Calculations on AgAuMg6 (P4/mmm) with GGA-PBEsol yield a volume per atom of 19.1 Å³ per atom. With GGA-PBE, we obtain for NiPdPt2Si4 (Pm) (under an applied pressure of 16 GPa) an a-axis lattice constant of 5.393 angstrom, a cell length b of 3.423 angstrom, a c-axis lattice parameter of 5.821 angstrom, a ρ_calc of 10.32 g/cm^3, a mean nearest-neighbour distance of 2.349 angstrom and a smallest first-neighbour distance of platinum of 2.339 angstrom. Calculations on HgBr (I4/mmm) (+0.8% uniaxial strain along [100]) with MACE-MPA-0+D3(BJ) (machine-learned potential) yield an E_strained − E_unstrained of 0.045 meV/atom and an applied uniaxial stress (σ > 0 for tension) of 0.058 GPa. Calculations on InAl5N3P3 (P3m1) with PET-OMAD-S (machine-learned potential) yield a lowest Γ-point phonon frequency excluding acoustic modes (imaginary reported as negative) of 46.88 cm⁻¹. With GGA-PBE, we obtain for TiNb2N3 (P-3m1) an electronic DOS in a window of about ±0.2 eV centered on the Fermi energy of 0.428 states/eV per atom. With GGA-PBE, we obtain for Hf3ZrO8 (Amm2) a volume per atom of 11.4 Å³ per atom. Calculations on GeSi11 (P3m1) with SevenNet-l3i5 (machine-learned potential) yield a Voigt–Reuss–Hill shear modulus of 44.50 GPa, a Young's modulus (Voigt–Reuss–Hill average) of 113.9 GPa, a single-crystal elastic constant C11 of 153.0 GPa, a single-crystal elastic constant C12 of 59.04 GPa, a single-crystal elastic constant C13 of 45.94 GPa and a single-crystal elastic constant C33 of 169.8 GPa. With GGA-PBEsol, we obtain for HfZr3O8 (I-42m) (at 3 GPa) a volume per atom of 10.9 Å³ per atom. With HSEsol, we obtain for NbHf4CrN6 (P-3m1) (uniaxial [0001] strain of +2.4%) a calculated band-gap energy of 0.00 eV. With GGA-PBE, we obtain for HfTaSnS6 (P3m1) (at 4 GPa) an electronic DOS in a window of about ±0.2 eV centered on the Fermi energy of 0.248 states/eV per atom. Calculations on Ni3PdSi4 (Pm) (ε = +2% along [001], all other strain components zero) with GFN1-xTB (tight binding) (remark: doubtful: it relaxed to a cell whose proportions differ from the given one's by over 8%) yield an E_strained − E_unstrained of 2.424 meV/atom and an applied uniaxial stress (σ > 0 for tension) of 2.412 GPa. Calculations on GeSe2 (P-3m1) with r2SCAN+rVV10 yield an electronic DOS in a window of about ±0.2 eV centered on the Fermi energy of 0.124 states/eV per atom.